formula & case & functional & d_min(Ir-C) to the leaving ligand in the reactant [Å] & d_max(Ir-C) to the leaving ligand in the reactant [Å] & Σ(Wiberg-Mayer bond orders) to the leaving ligand & Bader charge of the leaving ligand in the reactant [e] & electronic dissociation energy to frozen fragments [kJ/mol] \\
\hline
gas-phase reaction Ir(allyl)(cod) → Ir(cod) + allyl & cod: 1,5-cyclooctadiene & PBE0-D3(BJ) & 2.140 & 2.159 & 1.28 & -0.29 & 458 \\